Crystal & Space group & System & Functional & Remark & Result & experimental value \\
\hline
monoclinic SnSi$_2$O$_6$ & C2, monoclinic & at 1.5 GPa & rigid-ion Morse (force field) & - & mean atomic volume 14.0 Å3/atom & - \\
orthorhombic GaAl$_3$Sb$_4$ & Pmm2, orthorhombic & - & r²SCAN & - & mean atomic volume 28.3 Å3/atom & - \\
orthorhombic In$_3$P$_2$As & Imm2, orthorhombic & - & DFT-LDA & - & mean atomic volume 25.7 Å3/atom & - \\
W2MoS4Se2 & - & sheet & GGA-PBEsol & doubtful & ionisation energy 5.83 eV & - \\
Ge2SeTe & R-3m & - & GGA-PBE & - & lattice constant a 4.131 Å; lattice parameter c 20.18 Å; crystallographic density D$_x$ 5.876 g/cm³; mean nearest-neighbour distance 2.889 Å & - \\
hexagonal Hf$_2$Al$_3$C$_4$ & P6$_3$/mmc, hexagonal & strained +3.6% in shear between [0001] and [1$\bar{1}$00] & GGA-PBEsol & - & density of states N(E) averaged over approximately E$_F$ ± 0.4 eV 0.100 states/eV per atom; strain energy per atom 8.210 meV/atom; stress in shear 6.313 GPa & - \\
zinc blende tin carbide & - & - & GW (G0W0 from PBE) & - & calculated electronic band gap 1.30 eV & - \\
TiPdSi2 & P21/m & +0.8% biaxial strain in the (100) plane & GGA-PBE & - & density of states N(E) averaged over approximately E$_F$ ± 0.2 eV 0.351 states/eV per atom; strain energy per atom 0.944 meV/atom; ⟨σ$_∥$⟩ (tension positive) 1.334 GPa & - \\
tetragonal ZrSiO$_4$ (zirconium silicate) & I4$_1$/amd, tetragonal & ε_[110] = -4.5%, uniaxial & PBE0@PBE & - & calculated smallest direct gap 7.759 eV & - \\
cubic Sn$_3$SiC$_4$ & P$\bar{4}$3m, cubic & - & optB86b-vdW & - & directionally averaged hole effective mass (harmonic mean) 0.513 m0 & - \\
tetragonal Cd$_2$Zn & I4/mmm, tetragonal & - & DFT-LDA & - & mean atomic volume 18.1 Å3/atom & - \\
SrMgVO4 & I4mm & at 5 GPa & optB88-vdW & - & total magnetic moment per atom 0.12 μB/atom & - \\
SrNi2As2 & I4/mmm & +1% biaxial strain in the (001) plane & RPBE & - & density of states N(E) averaged over approximately E$_F$ ± 0.2 eV 0.679 states/eV per atom; strain energy per atom 1.161 meV/atom; ⟨σ$_∥$⟩ (tension positive) 0.976 GPa & - \\
hexagonal LiBaBi & P$\bar{6}$2m, hexagonal & ε_[0001] = -1%, uniaxial & SevenNet-0 (machine-learned potential) & without LO-TO splitting & top zone-centre optical mode 197 cm^-1 & - \\
orthorhombic WO$_3$ (tungsten trioxide) & Pbcm, orthorhombic & - & GGA-PBE & - & formation enthalpy -2.13 eV per atom & WO3 (monoclinic, P21/c): formation enthalpy -842.7 kJ/mol (298 K) \\
hexagonal Ti$_2$TaAlC$_2$ & P6$_3$/mmc, hexagonal & biaxially strained by -1.2% in the (0001) plane & PET-OMat-S (machine-learned potential) & - & strain energy per atom 4.651 meV/atom; ⟨σ$_∥$⟩ (tension positive) -4.844 GPa & - \\
trigonal Pb$_3$S$_2$Se & P$\bar{3}$m1, trigonal & - & GW (G0W0 from PBE) & - & calculated smallest direct gap 0.626 eV & - \\
trigonal ScGaN$_2$ & P3m1, trigonal & - & r²SCAN & - & formation enthalpy -1.22 eV per atom & - \\
tetragonal HfZrGe$_2$O$_8$ & P$\bar{4}$m2, tetragonal & - & GGA-PBEsol & - & static k value 12.7 & - \\
rhombohedral MnFeCo$_3$Ni$_3$ & R$\bar{3}$m, rhombohedral & - & MEAM (force field) & - & G$_{Hill}$ 82.55 GPa; Young's modulus E in the Hill approximation 218.1 GPa; C11 313.2 GPa; C12 143.2 GPa; C13 141.8 GPa; C33 352.4 GPa & - \\
hexagonal Mn$_2$SeTe & P$\bar{6}$m2, hexagonal & biaxially strained by -2.4% in the (0001) plane & GGA-PBEsol & - & total magnetic moment per atom 0.00 μB/atom & - \\
Ba2AlTaO6 & P4/mmm & - & MS2 & doubtful: it includes the strain energy of another functional's geometry & formation enthalpy -3.15 eV per atom & - \\
rhombohedral SnSi$_4$CGe$_4$ & R3m, rhombohedral & at 6 GPa & GFN1-xTB (tight binding) & - & density of states N(E) averaged over approximately E$_F$ ± 0.2 eV 0.128 states/eV per atom & - \\
tetragonal Fe$_2$CoPd & P4/mmm, tetragonal & biaxially strained by -1.5% in the (001) plane & GGA-PBE & - & density of states N(E) averaged over approximately E$_F$ ± 0.2 eV 0.821 states/eV per atom; mean magnitude of the group velocity on the Fermi surface 3.183 10⁵ m/s; spin polarisation in the vicinity of the Fermi level -62.46 %; largest on-site spin moment 2.800 μ_B & - \\
tetragonal Rb$_2$LiBiCl$_6$ & P4/mmm, tetragonal & - & GGA-PBE & - & calculated electronic band gap 1.54 eV & - \\
FeGa3 & P42/mnm & +2.4% biaxial strain in the (001) plane, other dimensions held & DFT-LDA & - & electron effective mass m* 1.13 m0 & - \\
CdZn6O7 & Imm2 & +2.4% biaxial strain in the (010) plane, other dimensions held & GGA-PBEsol & - & calculated electronic band gap 0.26 eV & - \\
LiNO₃ & R-3c & - & GGA-PBE & - & calculated electronic band gap 3.00 eV & - \\
monoclinic MnFeNi$_2$ & C2/m, monoclinic & ε_[100] = +2%, uniaxial & GGA-PBE & not the ground state & mean atomic volume 11.4 Å3/atom & - \\
monoclinic ScCu$_2$InO$_4$ & C2/m, monoclinic & - & MACE-MPA-0 (machine-learned potential) & - & G$_{Hill}$ 34.54 GPa; Young's modulus E in the Hill approximation 94.44 GPa; polycrystalline Poisson's ratio ν (Hill average) 0.367; longitudinal wave speed c$_L$ in a polycrystal 5.573 km/s; polycrystalline shear wave velocity 2.554 km/s; θ$_D$ from elastic constants 357.6 K & - \\
orthorhombic Sr$_2$HfTiO$_6$ & Amm2, orthorhombic & ε_[100] = -2.4%, uniaxial & GGA-PBEsol & - & directionally averaged hole effective mass (harmonic mean) 1.289 m0; strain energy per atom 6.687 meV/atom; axial stress under uniaxial loading (tensile positive) -6.681 GPa & - \\
PtPI & - & ultrathin sheet, isotropic in-plane strain of +2% & r²SCAN & - & strain energy per atom 8.152 meV/atom; average in-plane stress (tensile positive) 1.658 N/m & - \\